Calculated properties

* W-substitutional Ag in freestanding ML 2H-WSe₂: HSE06 (remark: such sites, shapes and spins missed their lab check) nearest-neighbour Ag–Se distance in charge state -2 2.57 Å, Bader net charge on silver in charge state -2 0.34 e
* ZnSe, Ag(Zn): DD-RSH-CAM nearest-neighbour Ag–Se distance, charge state 0 2.54 Å, Ag dopant offset from the lattice site at q = 0 0.02 Å, nearest-neighbour Ag–Se distance, charge state -1 2.54 Å, Ag dopant offset from the lattice site at q = -1 0.06 Å